benzene adsorbed on Ru(0001), with a quarter layer of O in hcp hollows (2×2), coverage 0.99 × 10¹⁴ cm⁻², molecular state
functional: rev-vdW-DF2
shortest bond length between an C atom of the adsorbate and an Ru atom of the surface: 2.22 Å

amorphous InGaZnO$_4$ quenched at 3 K/ps, O atom (bonded to 2 In, 1 Ga and 1 Zn; 3.27 Å from the defect) at an O vacancy holding one H (charge +1; as H on metal; the missing O was bonded to 1 In, 1 Ga and 1 Zn; nearest metals In at 1.7 Å, Ga at 2.1 Å, Zn at 2.2 Å, Zn at 2.8 Å and Ga at 3.0 Å)
functional: LAK on r2SCAN geometries
remark: such values missed their lab check; a learned potential made the glass
¹⁷O quadrupole coupling constant (C_Q): -2.89 MHz

regular Si-O bond near the interface of HfO2/SiO2 on Si0.75Ge0.25(001) strained to Si, 0.5 Å into the amorphous SiO2 from interface 1, the upper (001) face of Si0.75Ge0.25 against SiO2, total charge 0, reaction: Si-O + H2O → Si-OH + H-O
functional: HISS
remark: one path at one site in one model; may include a change elsewhere in the stack; the end differs between HSE06 and r2SCAN; not checked against measurements
final-state energy relative to the isolated neutral site and gas-phase H$_2$O: 0.04 eV

one N2 molecule on free-standing monolayer h-BN with a six-atom hole (one ring) whose 6 rim atoms each carry one H, at the transition state for passing through
functional: r2SCAN+rVV10
calculated E$_{gap}$(Γ) for a sheet supercell of 72 atoms: 3.47 eV

gas-phase dissociation GeMe3(NHMe) → GeMe2(NHMe) + CH3
functional: PBE0-D3(BJ)//ωB97X-D3(BJ)
remark: not checked against measurements
bond cleavage energy at 0 K: 3.19 eV

P21/c monoclinic phase of ZrO$_2$ with Ca dopants on 6.25% of cation sites and W co-dopants on 6.25%, zero external stress, random alloy modelled by one Zr$_{28}$Ca$_2$W$_2$O$_{64}$ SQS
functional: r2SCAN+rVV10
monoclinic cell angle: 99.0 °
cell volume per cation: 35.01 Å³

clean Ge(100)-p(2×2) with buckled dimers, C atom (bonded to 3 H and C; one of 2 alike) of intact adsorbed iPrOH, 0.78 nm⁻² coverage
functional: PBEsol ΔSCF on r2SCAN+rVV10 geometries
remark: not checked against measurements
core-level C 1s binding-energy shift (relative to C bonded to 3 H and C in gaseous iPrOH): -0.85 eV

cleavage of the Si–C bond in SiF$_3$-CH$_2$SiH$_3$ (model cluster for SiC or SiCO) by aqueous F⁻, 3 extra explicit H2O, [etchant] = 1 M, associative pathway
functional: ωB97M-V/C-PCM//B3LYP-D4
remark: this method missed its lab check
reactant-complex free energy at 25 °C, referenced to the free reactants: 39.1 kJ mol⁻¹
G$_{rel}$ of the 1st intermediate (adduct, T = 25 °C, referenced to separated reactants): -16.3 kJ mol⁻¹
ΔG of TS2 vs. separated reactants (Si–O formation, 25 °C): 4.5 kJ mol⁻¹
free energy of intermediate 2 (an adduct) with respect to the isolated reactants at 25 °C: 3.2 kJ mol⁻¹
Gibbs energy of the third transition state relative to the separated reactants (Si-C breaks and H transfer, 25 °C): 103.7 kJ/mol
ΔG of the product complex vs. separated reactants (25 °C): -106.3 kJ mol⁻¹

AlSb (space group F-43m), As on Sb's site, neutral, 1e20 defects/cm³
functional: r2SCAN + T-matrix and Boltzmann transport
remark: this method missed its lab check
suppression of the phonon thermal conductivity at 300 K: 39 %
increase in thermal resistivity at 300 K: 10 m K/kW

zinc-blende InP, P self-interstitial, charge +2, spin 1/2, about C3v symmetry, nucleus: In with 5 P at 2.50 to 2.91 Å, 2.91 Å from the atom with the most spin, mean of 3 alike
functional: PBEsol on HSE06 geometries
remark: this charge is never the stable one
net spin within the atom's Voronoi cell: 0.011 electrons

an O vacancy near the interface of Al2O3 on Al0.25Ga0.75N(0001), 1.1 Å into the amorphous Al2O3 from interface 2, the N face, (000-1), of Al0.25Ga0.75N against Al2O3, total charge +1, reaction: H in the O vacancy → the vacancy + H on a nearby anion
functional: r2SCAN + transition-state theory with a kT/h prefactor
remark: one path at one site in one model; not checked against measurements
log₁₀ of the forward reaction rate (s⁻¹) including zero-point energy at 125 °C: -13.8
log₁₀ of the forward reaction rate (s⁻¹) including zero-point energy at 400 °C: -2.7

electron-impact ion-pair formation from gas-phase MgCl(NCO) yielding MgCl⁺ and NCO⁻
functional: CCSD(T)//ωB97X-D3(BJ)
remark: not checked against measurements
thermodynamic threshold (T = 0 K): 8.91 eV

one Pd atom on free-standing monolayer 1T-PtS2 with two S vacancies, one in each face and as close as they can be
functional: RPBE on r2SCAN+rVV10 geometries
remark: not checked against measurements; the empty opening is metastable
through-plane migration barrier across the sheet from the landing site: 2.24 eV

In3AlAs4 (space group P-43m), P on Al's site, an ordered alloy
functional: DD-RSH-CAM
luminescence band width at 300 K for capture of a hole by the defect with charge +1: 0.26 eV

an O vacancy in amorphous In-Zn oxide (In:Zn = 1:1), 162-atom sample no. 6
functional: HISS + transition-state theory with r2SCAN prefactors
remark: a learned potential made the glass; not checked against measurements
log10(D [cm²/s]) (q = +2, T = 100 °C): -18.1
log10(D [cm²/s]) (q = +2, T = 200 °C): -14.7
log10(D [cm²/s]) (q = +2, T = 300 °C): -12.5
log10(D [cm²/s]) (q = +2, T = 400 °C): -11.0

amorphous Al$_2$O$_3$ with 7.2 OH/nm², reaction O-[C3H9Si]* + Mo(NtBu)2(NMe2)2 → O-Mo(NtBu)2(NMe2)* + [C3H9Si]NMe2 (Mo(NtBu)2(NMe2)2 = bis(tert-butylimido)bis(dimethylamido)molybdenum) at a full inhibitor layer of (dimethylamino)trimethylsilane (bound by SiMe3(NMe2) + H* → SiC3H9* + C2H7N; 2.7 per nm²), less one molecule per cell,, A = 1.11 nm², P = 10 Pa
functional: transition-state theory on HSE06-D3(BJ)//r2SCAN+rVV10
remark: not checked against measurements; crowded by its periodic images; one patch of a glass that a learned potential made; the slab has a lower form; with estimated vibrations
log10 of the site-normalized net reaction rate in s⁻¹ at 150 °C, with competing channels neglected: -13.4
log10 of the site-normalized net reaction rate in s⁻¹ at 250 °C, with competing channels neglected: -11.9
log10 of the site-normalized net reaction rate in s⁻¹ at 350 °C, with competing channels neglected: -10.9